DFT results

We ran r2SCAN+rVV10 on triclinic C17H11LaO11 (space group P-1, triclinic) and found that its hull distance is 184 meV atom⁻¹, its cohesive energy (E_coh) is 5.55 eV atom⁻¹ and its mass density is 2.23 g/cc.